compound, space group, case, functional, remark, result
InGaZnO4, #10, "point defect S_O, ordered-cation model, O site with local environment In×3, Zn×1, mean 2.12 Å, N↑ − N↓ equivalent to 0 μB at q = +4 and 1 μB at q = +3", DD-r²SCAN, "it has rearranged away from the named sites; one charge is never the lowest (negative U); an unsure charge correction; from an extrapolated curve; such barriers missed their lab check, and real ones can be far lower", "ΔE_b for electron capture, q = +4 (classical, from potential energy curves along the configuration coordinate) 0.08 eV; activation barrier for capture of an electron at charge +4, Marcus model 0.10 eV; Marcus activation energy for hole capture by the defect in charge state +3 0.00 eV"
monoclinic HfO2, -, "point defect Au_Hf, total magnetic moment 0 μB for q = -1 and 1 μB for q = -2", HISS, "the host also self-traps holes; such barriers missed their lab check, and real ones can be far lower", classical barrier for hole capture at charge state -2 (configuration-coordinate diagram) 1.25 eV; Marcus activation energy for hole capture by the defect in charge state -2 0.95 eV
Ge, -, "V_Ge-Ga_Ge pair, total magnetic moment 1 μB for q = -2 and 0 μB for q = -3", hybrid DFT (HSE06), "less sure for a partly filled level; depends on the cell's size; such barriers missed their lab check, and real ones can be far lower", "ΔE_b for electron capture, q = -2 (classical, from potential energy curves along the configuration coordinate) 0.10 eV; activation barrier for capture of an electron at charge -2, Marcus model 0.16 eV; Marcus activation energy for hole capture by the defect in charge state -3 1.42 eV"
GaN, -, "point defect Zn_Ga, total magnetic moment 1 μB for q = 0 and 0 μB for q = -1", hybrid DFT (HSE06), "such barriers missed their lab check, and real ones can be far lower", "ΔE_b for electron capture, q = 0 (classical, from potential energy curves along the configuration coordinate) 1.65 eV"
InP, -, "point defect Fe_In, total magnetic moment 5 μB for q = 0 and 4 μB for q = -1", hybrid DFT (HSE06), "this level is far from its measurements; such barriers missed their lab check, and real ones can be far lower", "ΔE_b for electron capture, q = 0 (classical, from potential energy curves along the configuration coordinate) 0.88 eV; activation barrier for capture of an electron at charge 0, Marcus model 0.85 eV; classical barrier for hole capture at charge state -1 (configuration-coordinate diagram) 0.46 eV; Marcus activation energy for hole capture by the defect in charge state -1 0.44 eV"
diamond cubic Si, Fd-3m, "Se on Si's site next to Se on Si's site, net spin 1 μB at charge +1 and 0 μB at charge 0", HISS, "depends on the cell's size; from an extrapolated curve; such barriers missed their lab check, and real ones can be far lower", "ΔE_b for electron capture, q = +1 (classical, from potential energy curves along the configuration coordinate) 0.36 eV"
AlN, -, "point defect Hg_Al, total magnetic moment 2 μB for q = +1 and 1 μB for q = 0", DD-r²SCAN, "from an extrapolated curve; such barriers missed their lab check, and real ones can be far lower", classical barrier for hole capture at charge state 0 (configuration-coordinate diagram) 0.16 eV
bixbyite In2O3, Ia-3, "vanadium (V, which isn't a vacancy) on In's site, on the In site with 6 O neighbours at a mean 2.19 Å, net spin 1 μB at charge +1 and 2 μB at charge 0", HISS, "the carrier changes its orbital on the way; such barriers missed their lab check, and real ones can be far lower", "ΔE_b for electron capture, q = +1 (classical, from potential energy curves along the configuration coordinate) 0.01 eV; activation barrier for capture of an electron at charge +1, Marcus model 0.00 eV"